* the reaction RuF5* → RuF4* + F* on Ru(0001) precovered with 4.9 C2H5 per nm², 1.02 nm² cell: r2SCAN+rVV10//rev-vdW-DF2 (remark: the same calculation in rev-vdW-DF2 missed its lab check on clean surfaces' barriers; the layer has a lower arrangement that the search missed; the search may have missed a lower arrangement of the layer; further bonds break past the saddle) coverage-induced shift of the transition-state energy from its clean-surface value, both relative to the gas phase 0.06 eV
* the reaction H2O2* → 2 OH* on Ir(111) precovered with 2.9 CH2CHCH2 per nm², 1.03 nm² cell: rev-vdW-DF2 (remark: this method missed its lab check on clean surfaces' barriers; it binds differently on the clean surface) coverage-induced shift of the transition-state energy from its clean-surface value, both relative to the gas phase 0.05 eV
* the reaction Mo((CH3)3CN)2(N(CH3)2)2* → Mo((CH3)3CN)(N(CH3)2)2* + (CH3)3CN* on Mo(110) precovered with 14.3 Zn per nm², 1.75 nm² cell: RPBE//rev-vdW-DF2 (remark: it binds differently on the clean surface) coverage-induced shift of the transition-state energy from its clean-surface value, both relative to the gas phase 4.36 eV
* decomposition of TaI2* to TaI* + I* over aluminum-terminated Al3Ta(110) with preadsorbed carbon (9.3 atoms/nm²), 1.4 nm² cell: rev-vdW-DF2 (remark: this method missed its lab check on clean surfaces' barriers; the layer has a lower arrangement that the search missed; the surface itself rearranges; counts from the reactant's rearranged layer; the top may be too high, as its layer is in a higher form than the reactant's; the search may have missed a lower arrangement of the layer; may include a further rebuilding of the surface) coverage-induced shift of the transition-state energy from its clean-surface value, both relative to the gas phase -1.91 eV
* reaction Sc(Me-amd)3* → Sc(Me-amd)2* + Me-amd* on Al/Sc-terminated Al3Sc(111) precovered with 6.9 H per nm², 2.03 nm² cell, Me-amd: N,N'-dimethylacetamidinate: RPBE//rev-vdW-DF2 (remark: the layer rearranges into a higher form than its reference, and a lower one may exist; the search may have missed a lower arrangement of the layer; it binds differently on the clean surface) coverage-induced shift of the transition-state energy from its clean-surface value, both relative to the gas phase 0.72 eV
* reaction Cu(dmap)2* + H* → Cu(dmap)* + Hdmap* on Al-terminated θ-CuAl2(001) precovered with 16.4 H per nm², 1.83 nm² cell, Hdmap: 1-dimethylamino-2-propanol, dmap: 1-dimethylamino-2-propoxide: optB88-vdW//rev-vdW-DF2 (remark: the same calculation in rev-vdW-DF2 missed its lab check on clean surfaces' barriers; the barrier may be far too high, as the path may not begin at the reactant's lowest pose; the surface itself rearranges; the layer rearranges into a higher form than its reference, and a lower one may exist; may include a further rebuilding of the surface; the clean surface was searched harder than the layer; the clean surface's cell may differ in width; the clean surface's value is doubtful) coverage-induced shift of the transition-state energy from its clean-surface value, both relative to the gas phase 3.46 eV
* SiH3N(CH3)2* → SiH2N(CH3)2* + H* on Si-terminated C54-TiSi2(111) with 5.9 I/nm² preadsorbed, 1.36 nm² cell: r2SCAN+rVV10//rev-vdW-DF2 (remark: the same calculation in rev-vdW-DF2 missed its lab check on clean surfaces' barriers; the layer has a lower arrangement that the search missed; the saddle has no imaginary mode on a rigid slab; the surface itself rearranges; it binds differently on the clean surface) coverage-induced shift of the transition-state energy from its clean-surface value, both relative to the gas phase 1.41 eV
* HCOOH* → COOH* + H* on acac-precovered Rh(111) (1.9 acac/nm²), 1.57 nm² cell, acac: acetylacetonate: rev-vdW-DF2 (remark: this method missed its lab check on clean surfaces' barriers; the clean surface's value is doubtful; the clean surface's cell may differ in width) coverage-induced shift of the transition-state energy from its clean-surface value, both relative to the gas phase -0.13 eV
* the reaction Co(iPr-amd)2* → Co(iPr-amd)* + iPr-amd* on Co/Si-terminated CoSi(100) precovered with 1.9 N(CH3)2 per nm², 1.56 nm² cell, iPr-amd: N,N'-diisopropylacetamidinate: rev-vdW-DF2 (remark: this method missed its lab check on clean surfaces' barriers; the barrier may be far too high, as the path may not begin at the reactant's lowest pose; the surface itself rearranges; the layer rearranges into a higher form than its reference, and a lower one may exist; the clean surface was searched harder than the layer; only an estimate, as no saddle converged; the clean surface's value is doubtful; it binds differently on the clean surface) coverage-induced shift of the transition-state energy from its clean-surface value, both relative to the gas phase 3.83 eV
* surface reaction SiH2I2* → SiHI2* + H* on the (100) face of δ-Ni2Si (lattice axes ordered b < a < c) with Ni termination and 22.9 preadsorbed Ni per nm², 1.05 nm² cell: optB88-vdW//rev-vdW-DF2 (remark: the same calculation in rev-vdW-DF2 missed its lab check on clean surfaces' barriers; the saddle is mainly another motion than the bond's breaking; it binds differently on the clean surface; further bonds break past the saddle) coverage-induced shift of the transition-state energy from its clean-surface value, both relative to the gas phase 0.74 eV
* Co(CH2CHCH2)(CO)3* dissociation to Co(CH2CHCH)(CO)3* + H* on the (111) face of Si-terminated CoSi2 carrying 5.4 CH3 per nm², 1.49 nm² cell: r2SCAN+rVV10//rev-vdW-DF2 (remark: the same calculation in rev-vdW-DF2 missed its lab check on clean surfaces' barriers; the surface itself rearranges; it binds differently on the clean surface) coverage-induced shift of the transition-state energy from its clean-surface value, both relative to the gas phase 0.49 eV
* elementary step MoI4(ads) + H(ads) → MoI3(ads) + HI(ads) on Si-terminated Mo3Si(110) at a precoverage of 14.8 H nm⁻², 1.35 nm² cell: RPBE//rev-vdW-DF2 (remark: the barrier may be far too high, as the path may not begin at the reactant's lowest pose; the layer rearranges into a higher form than its reference, and a lower one may exist; only an estimate, as no saddle converged) coverage-induced shift of the transition-state energy from its clean-surface value, both relative to the gas phase 1.75 eV
* reaction AlH3(N(CH3)3)* → AlH2(N(CH3)3)* + H* on Al/Ni-terminated NiAl(110) precovered with 3.7 (Cp) per nm², 1.64 nm² cell: RPBE//rev-vdW-DF2 (remark: the layer rearranges into a higher form than its reference, and a lower one may exist; the clean surface's cell may differ in width) coverage-induced shift of the transition-state energy from its clean-surface value, both relative to the gas phase 1.19 eV
* Si2H6(ads) → SiH3SiH2(ads) + H(ads) on iPr-dad-precovered (0.6 nm⁻²) Ni/Si-terminated NiSi(111), 1.54 nm² cell, iPr-dad: 1,4-diisopropyl-1,4-diazabutadiene: rev-vdW-DF2 (remark: this method missed its lab check on clean surfaces' barriers; the clean surface's value is doubtful; the clean surface's cell may differ in width) coverage-induced shift of the transition-state energy from its clean-surface value, both relative to the gas phase 0.02 eV
* NbBr5* dissociation to NbBr4* + Br* on the (10-12) face of Si-terminated NbSi2 carrying 6.5 CH3 per nm², 1.53 nm² cell: rev-vdW-DF2 (remark: this method missed its lab check on clean surfaces' barriers; the barrier may be far too high, as the path may not begin at the reactant's lowest pose; the surface itself rearranges; the layer rearranges into a higher form than its reference, and a lower one may exist; may include a further rebuilding of the surface; only an estimate, as no saddle converged; it binds differently on the clean surface) coverage-induced shift of the transition-state energy from its clean-surface value, both relative to the gas phase 2.61 eV